First-principles data

tetragonal TaTi$_{7}$O$_{16}$ [P-42m, No. 111]; r²SCAN; formation energy -3.31 eV per atom
orthorhombic Cu$_{2}$RbI$_{3}$ [Pnma, No. 62]; r2SCAN+rVV10; formation energy -0.69 eV per atom
MnSnSi2O6 [C2/c]; r2SCAN+U; calculated least direct gap 3.75 eV; calculated band gap with spin-orbit coupling 3.72 eV
tetragonal MgBa$_{2}$O$_{2}$F$_{2}$ [I4/mmm, No. 139]; r²SCAN; density 5.02 g/cm³; cohesive energy 5.14 eV/atom
La3Y2Al3O12 [Ia-3d]; r²SCAN; formation energy -3.63 eV per atom
monoclinic RhSm$_{3}$Te$_{2}$ [C2/m, No. 12]; RPBE; adsorption energy of N by RPBE -0.99 eV
monoclinic InNHCl [P2$_{1}$/c, No. 14]; HSE06+D3; formation energy -0.64 eV per atom
trigonal Co$_{4}$SbTe$_{7}$ [P3m1, No. 156]; r2SCAN+rVV10; density 7.79 g/cm³; energy above competing phases 63 meV/atom; cohesive energy 3.49 eV/atom; states at Fermi level 0.47 per eV per atom